Computed values

We ran ωB97M-V//ωB97X-D3(BJ) on the gas-phase dissociation SnH3(vinyl)⁻ → SnH2(vinyl)⁻ + H (remark: not checked against measurements; the ion is at best metastable) and found that its D(0 K) is 0.81 eV. When the gas-phase dissociation Ru(CO)3(CNMe)⁺ → Ru(CO)2(CNMe)⁺ + CO (CNMe: methyl isocyanide) is calculated with ωB97M-V//ωB97X-D3(BJ) (remark: not checked against measurements; far from the other functionals), the D(0 K) is 1.54 eV. When the gas-phase dissociation SiH2(OEt)2⁺ → SiH(OEt)2⁺ + H is calculated with ωB97M-V//ωB97X-D3(BJ) (remark: not checked against measurements), the D(0 K) is 0.49 eV. When the fragmentation pathway [MoF5(NH2)]⁺ → MoF4(NH2) + [F]⁺ (gas phase) is calculated with ωB97M-V//ωB97X-D3(BJ) (remark: not checked against measurements), the D(0 K) is 10.16 eV. When the Mo + F⁺ dissociation channel of gas-phase MoF⁺ is calculated with ωB97M-V//ωB97X-D3(BJ) (remark: not checked against measurements), the D(0 K) is 14.43 eV. We ran ωB97M-V//ωB97X-D3(BJ) on the gas-phase dissociation Ti(allyl)Cl3⁺ (rearranged) → TiCl3⁺ + allyl (remark: not checked against measurements) and found that its D(0 K) is 2.33 eV. When the gas-phase dissociation MnCp(NH2)⁻ → MnCp + NH2⁻ is calculated with ωB97M-V//ωB97X-D3(BJ) (remark: not checked against measurements), the D(0 K) is 2.97 eV. When gas-phase fragmentation of the Zn(SiCl3)Cl⁻ anion to Cl⁻ and neutral Zn(SiCl3) is calculated with ωB97M-V//ωB97X-D3(BJ) (remark: not checked against measurements), the D(0 K) is 2.21 eV.